Calculations on holes in WTe2 in Pmn21 with r2SCAN + SOC (remark: The undoped crystal's own electrons and holes change the coefficient by 10 μV/K or more up to 10²⁰ per cm³ at 300 K, up to 10²¹ at 600 K and up to 10²¹ at 900 K, and the second set's often at heavier doping and lower temperature too. Those values, of which some even have their sign reversed, hang on the overlap, and on giving electrons and holes the same relaxation time. r2SCAN can close a real gap. HSE06 gives these bands no gap) yield a 600 K Seebeck coefficient when doped to 1e+18 carriers per cubic centimeter of -33 uV/K, a 600 K Seebeck coefficient when doped to 1e+19 carriers per cubic centimeter of -30 uV/K, a 600 K Seebeck coefficient when doped to 1e+20 carriers per cubic centimeter of -6 uV/K and a 600 K Seebeck coefficient when doped to 1e+21 carriers per cubic centimeter of 101 uV/K.
With r2SCAN + SOC, we obtain for hole carriers in lithium peroxide (Li₂O₂) in Pnma a 600 K Seebeck coefficient when doped to 1e+18 carriers per cubic centimeter of 761 uV/K, a 600 K Seebeck coefficient when doped to 1e+19 carriers per cubic centimeter of 563 uV/K, a 600 K Seebeck coefficient when doped to 1e+20 carriers per cubic centimeter of 367 uV/K and a 600 K Seebeck coefficient when doped to 1e+21 carriers per cubic centimeter of 182 uV/K.
With HSE06 + SOC, we obtain for electrons in Ca2LaAgSe4 in P2/m a 600 K Seebeck coefficient when doped to 1e+18 carriers per cubic centimeter of -565 uV/K, a 600 K Seebeck coefficient when doped to 1e+19 carriers per cubic centimeter of -368 uV/K, a 600 K Seebeck coefficient when doped to 1e+20 carriers per cubic centimeter of -178 uV/K and a 600 K Seebeck coefficient when doped to 1e+21 carriers per cubic centimeter of -34 uV/K.
Calculations on n-type carriers in TlMgY in P6̄2m with r2SCAN + SOC (remark: The undoped crystal's own electrons and holes change the coefficient by 10 μV/K or more up to 10²⁰ per cm³ at 300 K, up to 10²¹ at 600 K and up to 10²¹ at 900 K, and the second set's often at heavier doping and lower temperature too. Those values hang on the overlap, and on giving electrons and holes the same relaxation time. r2SCAN can close a real gap. HSE06 gives these bands no gap) yield a 600 K Seebeck coefficient when doped to 1e+18 carriers per cubic centimeter of -35 uV/K, a 600 K Seebeck coefficient when doped to 1e+19 carriers per cubic centimeter of -36 uV/K, a 600 K Seebeck coefficient when doped to 1e+20 carriers per cubic centimeter of -44 uV/K and a 600 K Seebeck coefficient when doped to 1e+21 carriers per cubic centimeter of -64 uV/K.
Calculations on electrons in Cu2SiO3 in Imm2 with r2SCAN + SOC (remark: The undoped crystal's own electrons and holes change the coefficient by 10 μV/K or more up to 10¹⁸ per cm³ at 900 K, and the second set's often at heavier doping and lower temperature too. Those values hang on the gap, and on giving electrons and holes the same relaxation time. r2SCAN usually makes a gap too narrow. HSE06 gives these bands a gap of 2.34 eV) yield a 600 K Seebeck coefficient when doped to 1e+18 carriers per cubic centimeter of -522 uV/K, a 600 K Seebeck coefficient when doped to 1e+19 carriers per cubic centimeter of -326 uV/K, a 600 K Seebeck coefficient when doped to 1e+20 carriers per cubic centimeter of -147 uV/K and a 600 K Seebeck coefficient when doped to 1e+21 carriers per cubic centimeter of -42 uV/K.
Calculations on hole carriers in lead sesquioxide (Pb₂O₃) in P2₁/c with HSE06 + SOC yield a 600 K Seebeck coefficient when doped to 1e+18 carriers per cubic centimeter of 719 uV/K, a 600 K Seebeck coefficient when doped to 1e+19 carriers per cubic centimeter of 521 uV/K, a 600 K Seebeck coefficient when doped to 1e+20 carriers per cubic centimeter of 323 uV/K and a 600 K Seebeck coefficient when doped to 1e+21 carriers per cubic centimeter of 132 uV/K.
Calculations on n-type carriers in WO₅Se in Cc with r2SCAN + SOC yield a 600 K Seebeck coefficient when doped to 1e+18 carriers per cubic centimeter of -801 uV/K, a 600 K Seebeck coefficient when doped to 1e+19 carriers per cubic centimeter of -602 uV/K, a 600 K Seebeck coefficient when doped to 1e+20 carriers per cubic centimeter of -403 uV/K and a 600 K Seebeck coefficient when doped to 1e+21 carriers per cubic centimeter of -200 uV/K.
Calculations on hole carriers in SbP₃O₉ in Cc with r2SCAN + SOC (remark: The holes are so heavy that they may hop rather than move in bands, which the calculation assumes) yield a 600 K Seebeck coefficient when doped to 1e+18 carriers per cubic centimeter of 783 uV/K, a 600 K Seebeck coefficient when doped to 1e+19 carriers per cubic centimeter of 584 uV/K, a 600 K Seebeck coefficient when doped to 1e+20 carriers per cubic centimeter of 385 uV/K and a 600 K Seebeck coefficient when doped to 1e+21 carriers per cubic centimeter of 183 uV/K.
With r2SCAN + SOC, we obtain for hole carriers in ordered W₀.₂₅Mo₀.₇₅Te₀.₅Se₁.₅ in P3m1 (remark: The undoped crystal's own electrons and holes change the coefficient by 10 μV/K or more up to 10¹⁸ per cm³ at 600 K and up to 10²⁰ at 900 K, and the second set's often at heavier doping and lower temperature too. Those values, of which some even have their sign reversed, hang on the gap, and on giving electrons and holes the same relaxation time. r2SCAN usually makes a gap too narrow. HSE06 gives these bands a gap of 0.83 eV) a 600 K Seebeck coefficient when doped to 1e+18 carriers per cubic centimeter of 262 uV/K, a 600 K Seebeck coefficient when doped to 1e+19 carriers per cubic centimeter of 430 uV/K, a 600 K Seebeck coefficient when doped to 1e+20 carriers per cubic centimeter of 241 uV/K and a 600 K Seebeck coefficient when doped to 1e+21 carriers per cubic centimeter of 67 uV/K.
Calculations on n-type carriers in B1 rubidium chloride with r2SCAN + SOC yield a 600 K Seebeck coefficient when doped to 1e+18 carriers per cubic centimeter of -475 uV/K, a 600 K Seebeck coefficient when doped to 1e+19 carriers per cubic centimeter of -280 uV/K and a 600 K Seebeck coefficient when doped to 1e+20 carriers per cubic centimeter of -111 uV/K.
With HSE06 + SOC, we obtain for n-type carriers in MgKBO₃ in P2₁3 a 600 K Seebeck coefficient when doped to 1e+18 carriers per cubic centimeter of -502 uV/K, a 600 K Seebeck coefficient when doped to 1e+19 carriers per cubic centimeter of -306 uV/K and a 600 K Seebeck coefficient when doped to 1e+20 carriers per cubic centimeter of -130 uV/K.
Calculations on hole carriers in PdLa₂S₃ in C2/c with HSE06 + SOC yield a 600 K Seebeck coefficient when doped to 1e+18 carriers per cubic centimeter of 648 uV/K, a 600 K Seebeck coefficient when doped to 1e+19 carriers per cubic centimeter of 450 uV/K, a 600 K Seebeck coefficient when doped to 1e+20 carriers per cubic centimeter of 254 uV/K and a 600 K Seebeck coefficient when doped to 1e+21 carriers per cubic centimeter of 72 uV/K.
With r2SCAN + SOC, we obtain for n-type carriers in Sn₆SiO₈ in F4̄3m a 600 K Seebeck coefficient when doped to 1e+18 carriers per cubic centimeter of -610 uV/K, a 600 K Seebeck coefficient when doped to 1e+19 carriers per cubic centimeter of -412 uV/K, a 600 K Seebeck coefficient when doped to 1e+20 carriers per cubic centimeter of -221 uV/K and a 600 K Seebeck coefficient when doped to 1e+21 carriers per cubic centimeter of -69 uV/K.
Calculations on n-type carriers in AlInZn₃O₆ in R3m with HSE06 + SOC yield a 600 K Seebeck coefficient when doped to 1e+18 carriers per cubic centimeter of -431 uV/K, a 600 K Seebeck coefficient when doped to 1e+19 carriers per cubic centimeter of -239 uV/K and a 600 K Seebeck coefficient when doped to 1e+20 carriers per cubic centimeter of -83 uV/K.
Calculations on n-type carriers in InBa in Cmcm with r2SCAN + SOC (remark: The undoped crystal's own electrons and holes change the coefficient by 10 μV/K or more up to 10²¹ per cm³ at 300 K, up to 10²¹ at 600 K and up to 10²¹ at 900 K, and the second set's often at heavier doping and lower temperature too. Those values, of which some even have their sign reversed, hang on the overlap, and on giving electrons and holes the same relaxation time. r2SCAN can close a real gap. HSE06 gives these bands no gap) yield a 600 K Seebeck coefficient when doped to 1e+18 carriers per cubic centimeter of -2 uV/K, a 600 K Seebeck coefficient when doped to 1e+19 carriers per cubic centimeter of -2 uV/K, a 600 K Seebeck coefficient when doped to 1e+20 carriers per cubic centimeter of -4 uV/K and a 600 K Seebeck coefficient when doped to 1e+21 carriers per cubic centimeter of -26 uV/K.
With HSE06 + SOC, we obtain for holes in GaAl7O12 in R-3 a 600 K Seebeck coefficient when doped to 1e+18 carriers per cubic centimeter of 803 uV/K, a 600 K Seebeck coefficient when doped to 1e+19 carriers per cubic centimeter of 605 uV/K, a 600 K Seebeck coefficient when doped to 1e+20 carriers per cubic centimeter of 406 uV/K and a 600 K Seebeck coefficient when doped to 1e+21 carriers per cubic centimeter of 208 uV/K.